Crystal & Symmetry & Theory & Remark & Result \\
\hline
PuBr3Cl & Imma & r²SCAN+rVV10 & - & electron occupation of the 6d subshell per plutonium atom 2.2; electron occupation of the 5f subshell per plutonium atom 5.0; VBM-referenced center of mass of the occupied Pu 5f partial DOS -1.09 eV; electron occupation of the 4p subshell per bromine atom 5.2; VBM-referenced center of mass of the occupied Br 4p partial DOS -1.45 eV; electron occupation of the 3p subshell per chlorine atom 5.2 \\
La2Rh5InSi2 & P4/mbm & r²SCAN & - & magnitude of the In quadrupole coupling constant 138 MHz; highest In NQR frequency 23.0 MHz; zz component of the Si electric-field-gradient tensor in its principal axis system -1.52 ×10²¹ V/m²; electric field gradient asymmetry η at the silicon nucleus 0.89 \\
Cs3RbNp2Te6 & C2/m & r²SCAN+rVV10 & - & E(VB) − E(VB−1) in the spin channel of the valence-band maximum 0.08 eV \\
LaRu2Zn3 & P6/mmm & r²SCAN & - & C_abs/V of a small sphere in water (400–700 nm) 17 μm²/μm³; C_abs/V of a small sphere in water (700–1350 nm) 3.5 μm²/μm³ \\
LaAl2AmO6 & Imm2 & r²SCAN shifted to the HSE06 gap & - & refractive index along the a axis at 589 nm 2.09; real part of the refractive index for E ∥ b at 589 nm 2.23; refractive index nc at 589 nm 2.10 \\
Ca3Pd7Sb4 & C2/m & r²SCAN & - & avg. Bader vol. (Ca) 13.7 Å^3; avg. Bader vol. (Pd) 21.1 Å^3; avg. Bader vol. (Sb) 24.6 Å^3 \\
CuTi6N4 & Cmcm & r²SCAN & - & spectral width of the indefinite-permittivity range 0.00 eV; average interband ε₂ between 800 and 2500 nm 40 \\
Ba6In5N & R-3c & r²SCAN & metallic, and in good metals electrons carry most of the heat & B/G 1.97; compressional wave velocity 2.97 km s⁻¹; vt 1.63 km s⁻¹; average elastic wave velocity vm 1.82 km s⁻¹; θD 163 K; κph,min 0.31 W/(m·K) \\
YPd2Ga & R-3m & r²SCAN & - & nearest-neighbour bond length d(Pd–Ga) 2.62 Å; nearest-neighbour bond length d(Y–Pd) 2.89 Å \\
Na2LiInI6 & R3 & r²SCAN+rVV10 & - & E above hull 19 meV/atom; atomization energy per atom 2.61 eV per atom; ρ_calc 4.34 g/cc; heat of formation with spin-orbit effects included -1.077 eV per atom \\
PbPdF4 & I4/mcm & r²SCAN & - & hole eff. mass (ab plane) 4.8 mₑ; hole effective mass along the c axis 4.0 mₑ \\
Hf2Ni2Sn & P42/mnm & r²SCAN & - & avg. Bader vol. (Hf) 14.0 Å^3; avg. Bader vol. (Ni) 16.2 Å^3; avg. Bader vol. (Sn) 22.8 Å^3 \\
Ag2BeSiS4 & I-4 & HSE & - & calculated min. direct gap 3.52 eV; calculated band gap including spin-orbit coupling 3.37 eV \\
Na2UNpN4 & P2/m & HSE & - & calculated energy band gap 1.3 eV \\
Y8As3Te4Se & R-3m & r²SCAN+rVV10 & - & Fermi-level density of states 0.33 per eV per atom \\
Ba3Zn8In3 & Immm & r²SCAN & - & worst-axis ρ0λ 28.7 ×10⁻¹⁶ Ω m² \\